DFT results

Ca2BiCrO6 [Cmc21], (010) surface by r2SCAN+U → adsorption energy of H on an anion -0.83 eV
mullite-type Al₄Bi₂O₉(001) surface by r2SCAN meta-GGA → adsorption energy of H on an anion 0.05 eV